r2SCAN + SOC predicts that n-type carriers in paraelectric SbSI has a thermopower S with 1e+18 carriers/cm³ at 300 K of -534 uV/K, a thermopower S with 1e+19 carriers/cm³ at 300 K of -336 uV/K, a thermopower S with 1e+20 carriers/cm³ at 300 K of -148 uV/K and a thermopower S with 1e+21 carriers/cm³ at 300 K of -25 uV/K.